compound, theory, remark, result
Fe_1 on Mo(211), transition-state theory on RPBE with r2SCAN+rVV10's prefactor, the same calculation in r2SCAN+rVV10 missed its lab check on barriers, hop frequency per pathway in the easiest direction at 25 °C 150000 s⁻¹; hop frequency per pathway in the easiest direction at 100 °C 4.4e+06 s⁻¹; hop frequency per pathway in the easiest direction at 250 °C 2.1e+08 s⁻¹; hop frequency per pathway in the easiest direction at 400 °C 1.8e+09 s⁻¹
Pt on 1L 1T-HfS2 (one adsorbed atom), transition-state theory on HSE06//r2SCAN+rVV10 with r2SCAN+rVV10's prefactor, the same calculation in r2SCAN+rVV10 missed its lab check on barriers, hop frequency per pathway in the easiest direction at 25 °C 30 s⁻¹; hop frequency per pathway in the easiest direction at 100 °C 4600 s⁻¹; hop frequency per pathway in the easiest direction at 250 °C 1.4e+06 s⁻¹; hop frequency per pathway in the easiest direction at 400 °C 3.3e+07 s⁻¹
a single Nb adatom on Ni(100), transition-state theory on RPBE, the same calculation in r2SCAN+rVV10 missed its lab check on barriers, hop frequency per pathway in the easiest direction at 25 °C 0.00071 s⁻¹; hop frequency per pathway in the easiest direction at 100 °C 0.98 s⁻¹; hop frequency per pathway in the easiest direction at 250 °C 3700 s⁻¹; hop frequency per pathway in the easiest direction at 400 °C 360000 s⁻¹
Mg_1 on Al(111), transition-state theory on r2SCAN+rVV10, "this method missed its lab check on barriers; only a scale, as the barrier is under 3 kT", hop frequency per pathway in the easiest direction at 25 °C 5.7e+11 s⁻¹; hop frequency per pathway in the easiest direction at 100 °C 7.4e+11 s⁻¹; hop frequency per pathway in the easiest direction at 250 °C 9.8e+11 s⁻¹; hop frequency per pathway in the easiest direction at 400 °C 1.1e+12 s⁻¹
isolated Mo adatom on 2 ML of pseudomorphic Ti on Ta(110), transition-state theory on r2SCAN+rVV10 with PBEsol's prefactor, "not checked against measurements; the added element's arrangement is assumed; only a scale, as the barrier is under 3 kT", hop frequency per pathway in the easiest direction at 400 °C 3.2e+11 s⁻¹
single Co adatom on Ru(0001) with W in a quarter of its top layer, transition-state theory on RPBE with r2SCAN+rVV10's prefactor, not checked against measurements; the added element's arrangement is assumed, hop frequency per pathway in the easiest direction at 25 °C 1.6e+08 s⁻¹; hop frequency per pathway in the easiest direction at 100 °C 1.1e+09 s⁻¹; hop frequency per pathway in the easiest direction at 250 °C 1e+10 s⁻¹; hop frequency per pathway in the easiest direction at 400 °C 3.5e+10 s⁻¹
Ta_1/α-Al2O3(0001) (adatom on the bare support), transition-state theory on PBEsol with r2SCAN+rVV10's prefactor, the same calculation in r2SCAN+rVV10 missed its lab check on barriers; assumes that the spin changes freely along the path, hop frequency per pathway in the easiest direction at 25 °C 5.5e-12 s⁻¹; hop frequency per pathway in the easiest direction at 100 °C 3.7e-07 s⁻¹; hop frequency per pathway in the easiest direction at 250 °C 0.12 s⁻¹; hop frequency per pathway in the easiest direction at 400 °C 130 s⁻¹
single Cu adatom on the uncovered anatase TiO2(101) surface, transition-state theory on rev-vdW-DF2 with r2SCAN+rVV10's prefactor, the same calculation in r2SCAN+rVV10 missed its lab check on barriers, hop frequency per pathway in the easiest direction at 25 °C 1.3e-05 s⁻¹; hop frequency per pathway in the easiest direction at 100 °C 0.037 s⁻¹; hop frequency per pathway in the easiest direction at 250 °C 330 s⁻¹; hop frequency per pathway in the easiest direction at 400 °C 52000 s⁻¹